When the surface reaction CCO_ads → CO_ads + C_ads over Ru(10-11) is calculated with r2SCAN+rVV10//rev-vdW-DF2 (remark: not checked against measurements), the ΔE_rxn (species adsorbed separately) is -1.14 eV.

When the reaction SiCl4 → SiCl3* + Cl* (dissociative adsorption) on bare Mo(110) (1.12 nm² cell) is calculated with rev-vdW-DF2//r2SCAN+rVV10 (remark: not checked against measurements; other bonds change too), the reaction energy relative to the separated reactants is -5.60 eV.